According to r²SCAN+rVV10, monoclinic SrYAgSe₃ (space group #11) has an isochoric specific heat at 298 K of 0.278 J/(g K). At the r²SCAN level, CaB4S7 (space group Pmn21) (at 300 K) shows a median speed (heat carriers along the best direction) of 2.2 km/s and a median lifetime (heat carriers along the best direction) of 2.7 ps.